## Ta2WMn (space group Pmma)
MACE-MPA-0 (machine-learned potential) results
volume: 15.9 Å³ per atom

## Cs2CuMnI6 (space group No. 139)
PBEsol results
volume: 36.4 Å³ per atom